DFT results

compound & symmetry & case & theory & remark & result \\
\hline
Au1 In2 Sc3 & P4/mmm & Sn substituting for In, 1 of 8 replaced & r2SCAN meta-GGA & - & substitution energy -0.13 eV \\
Al2 As4 Ga3 P1 & Cm & - & HSE06 hybrid DFT & - & volume 22.4 Å³ per atom \\
C1 Ge2 & P2$_1$ & - & DFT (PBEsol) & - & density of states within about 0.4 eV of the Fermi level 0.177 states/eV per atom \\
Al1 Nb2 Pt9 & P4/mmm & neutral vacancy on the Pt sublattice (site 1 of 4), 24-atom host supercell, chemical potentials taken from the elemental phases & r2SCAN+SOC & doubtful: it includes the strain energy of another functional's geometry & formation energy 1.37 eV \\
Ca1 Cs2 Se2 & C2/c & - & DFT (PBEsol) & - & calculated widest gap near the Fermi level 2.223 eV; calculated gap between filled and empty levels 2.223 eV \\
KRuO3 & R-3m & - & mBEEF & - & density of states within about 0.2 eV of the Fermi level 0.500 states/eV per atom \\
Fe4IrAl5 & P4/mmm & (110) surface, 4.1 Å film & HISS & doubtful & work function 4.56 eV \\
Rh4 Sc2 Sn1 Zn1(10$\bar{1}$0) & R$\bar{3}$m & film thickness 5.1 Å & HSE06 hybrid DFT & doubtful: it includes the strain energy of another functional's geometry & surface energy 1.96 J/m² \\